rev-vdW-DF2 run on NO on EtCp-precovered Ir(111) (1.9 EtCp/nm²), 1.61 nm² cell (remark: the layer rearranges into a lower form than its reference) finished: shortest bond from adsorbate N to surface Ir = 2.06 Å, N-O bond length within the adsorbate = 1.24 Å